First-principles data

[rev-vdW-DF2] bond cleavage in HCOOH* to yield HCOO* and H* on Ir(111) with an acetylacetonate adlayer of 1.9 ligands nm⁻², 1.61 nm² cell, acac: acetylacetonate (remark: this method missed its lab check on clean surfaces' barriers; the clean surface's cell may differ in width): ΔΔE_TS (covered − clean, each vs. gas phase) = -0.05 eV
[RPBE//rev-vdW-DF2] N2H4* + Cl* → NH2NH* + HCl* over Mo(321) at an Cl precoverage of 7.2 per nm², simulation cell of 1.11 nm² in the surface plane (remark: the barrier may be too high, as the path starts above the reactants' lowest state; it binds differently on the clean surface; the clean surface's value is doubtful): ΔΔE_TS (covered − clean, each vs. gas phase) = 1.19 eV
[optB88-vdW//rev-vdW-DF2] N2O* → N2* + O* on Rh(111) with 2.5 nm⁻² of preadsorbed N,N'-dimethylacetamidinate, 1.57 nm² cell, Me-amd: N,N'-dimethylacetamidinate (remark: the same calculation in rev-vdW-DF2 missed its lab check on clean surfaces' barriers; the clean surface's cell may differ in width): ΔΔE_TS (covered − clean, each vs. gas phase) = -0.49 eV
[RPBE//rev-vdW-DF2] reaction Ru(cymene)(chd)* + O* → Ru(cymene)* + cyclo[CH(O)CH2CH2CHCHCH]* on Ru(10-15) precovered with 5.9 O per nm², 1.69 nm² cell, chd: 1,3-cyclohexadiene, cymene: p-cymene (remark: the barrier may be far too high, as the path may not begin at the reactant's lowest pose; the layer rearranges into a higher form than its reference, and a lower one may exist; the search may have missed a lower arrangement of the layer; a lower path, on which other bonds change too, may exist; the clean surface was searched harder than the layer; an earlier saddle may be higher; the clean surface's cell may differ in width; the clean surface's value is doubtful): ΔΔE_TS (covered − clean, each vs. gas phase) = 3.29 eV
[optB88-vdW//rev-vdW-DF2] reaction TiCpCl3* → TiCl3* + (Cp)* on Al-terminated Al3Ti(110) precovered with 5.0 C2H5 per nm², simulation cell of 1.4 nm² in the surface plane (remark: the same calculation in rev-vdW-DF2 missed its lab check on clean surfaces' barriers; the program warned about an electronic state; the layer rearranges into a higher form than its reference, and a lower one may exist; a lower path, on which other bonds change too, may exist; it binds differently on the clean surface; the clean surface's value is doubtful): ΔΔE_TS (covered − clean, each vs. gas phase) = 3.43 eV
[r²SCAN+rVV10//rev-vdW-DF2] Al(CH3)2Cl(ad) → Al(CH3)2(ad) + Cl(ad) on Al/Ni-terminated NiAl(110) precovered with CH3 at 7.5 × 10¹⁴ cm⁻², simulation cell of 0.94 nm² in the surface plane (remark: the same calculation in rev-vdW-DF2 missed its lab check on clean surfaces' barriers; the layer has a lower arrangement that the search missed; the barrier may be far too high, as the path may not begin at the reactant's lowest pose; the layer rearranges into a higher form than its reference, and a lower one may exist; it binds differently on the clean surface): ΔΔE_TS (covered − clean, each vs. gas phase) = 1.35 eV
[r²SCAN+rVV10//rev-vdW-DF2] reaction Ni(CH2CHCH2)(Cp)* → Ni(CH2CHCH2)* + (Cp)* on Ni/Si-terminated NiSi(111) precovered with 2.6 N(CH3)2 per nm², simulation cell of 1.16 nm² in the surface plane (remark: the same calculation in rev-vdW-DF2 missed its lab check on clean surfaces' barriers; the barrier may be too high, as the path starts above the reactants' lowest state; the layer rearranges into a higher form than its reference, and a lower one may exist; the clean surface was searched harder than the layer; it binds differently on the clean surface; the clean surface's value is doubtful): ΔΔE_TS (covered − clean, each vs. gas phase) = 1.19 eV
[rev-vdW-DF2] SiH2Cl2* scission to SiHCl2* + H* on Si-terminated PtSi (011) (axis convention b < a < c) precovered by 17.7 Pt nm⁻², simulation cell of 1.58 nm² in the surface plane (remark: this method missed its lab check on clean surfaces' barriers; it binds differently on the clean surface): ΔΔE_TS (covered − clean, each vs. gas phase) = -0.59 eV
[RPBE//rev-vdW-DF2] Si3H8* + Cl* → SiH3SiH2SiH2* + HCl* on Si-terminated NiSi2(111) with a Cl precoverage of 8.7 per nm², simulation cell of 1.15 nm² in the surface plane (remark: the barrier may be too high, as the path starts above the reactants' lowest state; the surface itself rearranges; the layer rearranges into a higher form than its reference, and a lower one may exist; only an estimate, as no saddle converged): ΔΔE_TS (covered − clean, each vs. gas phase) = 3.43 eV
[RPBE//rev-vdW-DF2] Al(C2H5)3* → Al(C2H5)2* + C2H5* on F-precovered, Al-terminated RuAl(100) (11.2 F/nm²), simulation cell of 1.07 nm² in the surface plane (remark: the layer rearranges into a higher form than its reference, and a lower one may exist; it binds differently on the clean surface): ΔΔE_TS (covered − clean, each vs. gas phase) = -0.51 eV
[r²SCAN+rVV10//rev-vdW-DF2] the reaction H2* + O* → OH* + H* on Si-terminated Mo3Si(110) precovered with 14.8 Si per nm², 1.35 nm² cell (remark: the same calculation in rev-vdW-DF2 missed its lab check on clean surfaces' barriers; the layer has a lower arrangement that the search missed; the barrier may be too high, as the path starts above the reactants' lowest state; the surface itself rearranges; a lower path, on which other bonds change too, may exist; it binds differently on the clean surface): ΔΔE_TS (covered − clean, each vs. gas phase) = 0.76 eV
[optB88-vdW//rev-vdW-DF2] reaction W(cyclo[CCHCHCHCHCH])* → W* + cyclo[CCHCHCHCHCH]* on Si-terminated tetragonal WSi2(112) precovered with 14.5 Si per nm², simulation cell of 1.24 nm² in the surface plane (remark: the same calculation in rev-vdW-DF2 missed its lab check on clean surfaces' barriers; the search may have missed a lower arrangement of the layer; the clean surface's value is doubtful): ΔΔE_TS (covered − clean, each vs. gas phase) = 0.06 eV